Computed values

At the r2SCAN+rVV10 level, an orthorhombic scandium monogermanide (001)/rhombohedral aluminum fluoride (01-12) stack shows a closest atomic contact across the interface of 2.01 Å and a potential step due to the interface dipole of -1.43 eV.
At the r2SCAN+rVV10 level, a tetragonal yttrium disilicide (001)/perovskite praseodymium scandate (101) stack shows a closest atomic contact across the interface of 1.66 Å and a potential step due to the interface dipole of 2.05 eV.